{"compound": "2H-WSe2 (P63/mmc) with Os on 4.17% of the W sites (6.7×10²⁰ cm⁻³)", "system": "bulk layered crystal, periodic array of neutral dopants, at the undoped r2SCAN+rVV10 lattice, site symmetry mm2, no spin-orbit coupling", "method": "r²SCAN on r²SCAN+rVV10 geometries", "remark": "not checked against measurements", "shift on doping of the lowest level into which the valence band edge splits [eV]": -0.087, "spectral weight of the lowest level into which the valence band edge splits [%]": 86, "shift on doping of the second-lowest level into which the valence band edge splits [eV]": 0.309, "spectral weight of the second-lowest level into which the valence band edge splits [%]": 10}